formula & symmetry & system & method & remark & ¹⁷⁷Hf Fermi contact hyperfine interaction [MHz] & axial hyperfine constant b of hafnium-177 with A∥ = a + 2b [MHz] \\
\hline
ordered Hf₀.₅Zr₀.₅O₂ & No. 7 & F substitutional on O adjacent to H in an interstitial position, polar orthorhombic phase, Hf and Zr in alternate (001) planes, charge -1, spin 1/2, on the O site with 1 Hf and 2 Zr at a mean 2.11 Å, about C1 symmetry, nucleus: Hf with 7 O at 2.04 to 2.25 Å, 3.45 Å from the atom with the most spin & r2SCAN on HSE06 geometries & hardly checked against measurements for such a metal; this charge is never the stable one; the isotropic part lacks core polarization & 16.2 & -0.28 \\